{"compound": "CdPb4Se5", "space_group": "I4/mmm", "method": "optPBE-vdW", "calculated electronic band gap [eV]": 0.3}
{"compound": "Sc8Cd3Ag", "space_group": "C2/m", "system": "+2.25% shear strain between [010] and [100]", "method": "DFT (PBEsol)", "calculated electronic band gap [eV]": 0.0}
{"compound": "ZrRuMnAl", "space_group": "F-43m", "method": "r2SCAN+SOC", "calculated electronic band gap [eV]": 0.0}
{"compound": "SbSe", "space_group": "Imm2", "system": "-1.5% biaxial strain in the (010) plane", "method": "HSE06+D3(BJ)", "calculated electronic band gap [eV]": 0.0}
{"compound": "C3H5N9", "space_group": "P-1, No. 2", "system": "under 1.5 GPa", "method": "PBE0", "calculated electronic band gap [eV]": 5.2}
{"compound": "C4H5BrN2O", "space_group": "P-1, No. 2", "system": "under 1 GPa", "method": "optB88-vdW", "calculated electronic band gap [eV]": 3.7}
{"compound": "NbSc2B6", "space_group": "P6/mmm, No. 191", "system": "strained +5.4% in shear between [11-20] and [1-100]", "method": "hybrid DFT (HSE06)", "calculated electronic band gap [eV]": 0.0}
{"compound": "Te2O3F2", "space_group": "P-1, No. 2", "system": "+3.6% [100] uniaxial strain", "method": "DFT (r2SCAN)", "calculated electronic band gap [eV]": 3.9}
{"compound": "alpha-yttrium fluorosulfide", "method": "MS-B86bl", "calculated electronic band gap [eV]": 1.7}
{"compound": "GaKSiS4", "space_group": "I-4, No. 82", "system": "I-4 ordering, 100% unlike pairs", "method": "HSE12s", "calculated electronic band gap [eV]": 4.4}
{"compound": "beryllium telluride", "space_group": "F-43m, No. 216", "system": "+1.2% [110] uniaxial strain", "method": "hybrid DFT (HSE06)", "calculated electronic band gap [eV]": 2.6, "expt.": "unstrained BeTe (F-43m): band gap 2.8 eV"}
{"compound": "HgLi2SiSSe3", "space_group": "Cm, No. 8", "system": "Cm ordering, 67% unlike pairs", "method": "PBE0", "calculated electronic band gap [eV]": 3.0}
{"compound": "ordered LiNbSe1.5S0.5", "space_group": "P3m1, No. 156", "method": "hybrid DFT (HSE06)", "calculated electronic band gap [eV]": 1.0}
{"compound": "CrPbF6", "space_group": "R-3, No. 148", "method": "DFT (r2SCAN)", "calculated electronic band gap [eV]": 0.0}
{"compound": "W4S3Se5", "space_group": "Pm", "system": "+0.8% biaxial strain in the (001) plane", "method": "r2SCAN+D3(BJ)", "calculated electronic band gap [eV]": 1.0}
{"compound": "Pt4CoCu3O8", "space_group": "R-3m", "method": "BEEF-vdW", "calculated electronic band gap [eV]": 0.0}
{"compound": "Hg3Pb2S4Se", "space_group": "R3m, No. 160", "system": "using the Pb2Cd3S4Se cell parameters", "method": "hybrid DFT (HSE06)", "calculated electronic band gap [eV]": 0.6}
{"compound": "BaSeCl", "space_group": "Immm, No. 71", "method": "DD-r2SCANH", "calculated electronic band gap [eV]": 3.3}
{"compound": "Fe5Pb", "space_group": "P4/mmm", "system": "spins ferromagnetic", "method": "hybrid DFT (HSE06)", "calculated electronic band gap [eV]": 0.0}
{"compound": "Rh8V", "space_group": "I4/mmm, No. 139", "system": "under 9 GPa", "method": "HISS", "calculated electronic band gap [eV]": 0.0}
{"compound": "Ti4PtNiAl6", "space_group": "Imm2", "method": "HISS", "calculated electronic band gap [eV]": 0.0}
{"compound": "C2I4O2Pt2", "space_group": "C2/c, No. 15", "system": "(001) plane strained biaxially by -2.25%, remaining dimensions unchanged", "method": "BEEF-vdW", "calculated electronic band gap [eV]": 1.6}
{"compound": "iodine pentafluoride", "space_group": "Cmc21, No. 36", "system": "under biaxial strain of +3% in the (001) plane", "method": "HSE06+D3", "calculated electronic band gap [eV]": 6.6}
{"compound": "C30H18", "space_group": "P21/c, No. 14", "method": "HSE06+D3", "calculated electronic band gap [eV]": 3.3}